r2SCAN run on CsKCAs2 (space group Cm, No. 8), superlattice with 3/3 periodicity (remark: doubtful) finished: effective mass of electrons = 1.31 m_0
optB86b-vdW+U run on ZnHfO3 (space group R3c, No. 161) finished: effective mass of electrons = 0.40 m_0
HSE06 run on SrLi2O2 (space group I4_1/amd, No. 141) finished: effective mass of electrons = 0.45 m_0
LDA run on Cs3Rb3TeSe5 (space group P31m), 1 + 1 superlattice finished: effective mass of electrons = 0.18 m_0
r2SCAN run on scheelite HfGeO4 finished: effective mass of electrons = 0.78 m_0
TASK run on Ca2Mg4Se3S3 (space group P2/m, No. 10), superlattice with 1/1 periodicity (remark: doubtful) finished: effective mass of electrons = 0.48 m_0
r2SCAN run on Ba4CuAuAs2 (space group P4/nmm), 2 + 2 superlattice (remark: doubtful) finished: effective mass of electrons = 0.17 m_0
r²SCAN+D3(BJ) run on HfZrSn2S8 (space group P21/m), 2 + 2 superlattice finished: effective mass of electrons = 0.43 m_0